Simulation summary

Mo2RhIr5 (Amm2) was studied in r2SCAN, where its Fermi-level density of states g(EF) in the presence of SOC equals 0.58 per eV per atom.

Ba3Ti2MoO9 (C2/m) was studied in HSE06, where its computed bandgap energy equals 0.76 eV.

Within r2SCAN, La2Zn3Ga5 (P-4m2) is found to have an electric field gradient (EFG) Vzz at lanthanum nuclei of 4.69 ×10²¹ V/m², an asymmetry parameter η of the La EFG tensor of 0.61, an unsigned quadrupole coupling constant (QCC) of La of 23.4 MHz and a highest zero-field quadrupole resonance frequency of the La nuclei of 4.81 MHz.

Within r2SCAN, RhZn15 (P-6m2) is found to have an average volume of rhodium atoms by Bader partitioning of 17.9 Å3 and an average volume of zinc atoms by Bader partitioning of 13.6 Å3.